| formula | symmetry | theory | result |
|---|---|---|---|
| ordered Zr₀.₅Ti₀.₅Fe | P4/mmm | DFT (r2SCAN) | imaginary part of the interband dielectric function at 0.5 eV 40; imaginary part of the interband dielectric function at 0.75 eV 20; imaginary part of the interband dielectric function at 1 eV 21; imaginary part of the interband dielectric function at 1.25 eV 20; imaginary part of the interband dielectric function at 1.5 eV 20; imaginary part of the interband dielectric function at 2 eV 18 |
| ZrPtGa | P6̄2c | DFT (r2SCAN) | imaginary part of the interband dielectric function at 0.5 eV 25; imaginary part of the interband dielectric function at 0.75 eV 17; imaginary part of the interband dielectric function at 1 eV 22; imaginary part of the interband dielectric function at 1.25 eV 29; imaginary part of the interband dielectric function at 1.5 eV 26; imaginary part of the interband dielectric function at 2 eV 27 |
| Mg2RuB6 | Pbam | DFT (r2SCAN) | imaginary part of the interband dielectric function at 0.5 eV 26; imaginary part of the interband dielectric function at 0.75 eV 19; imaginary part of the interband dielectric function at 1 eV 13; imaginary part of the interband dielectric function at 1.25 eV 9.9; imaginary part of the interband dielectric function at 1.5 eV 12; imaginary part of the interband dielectric function at 2 eV 10 |
| TaNb₁₄Ru | P4/mmm | DFT (r2SCAN) | imaginary part of the interband dielectric function at 3 eV 18; imaginary part of the interband dielectric function at 5 eV 19 |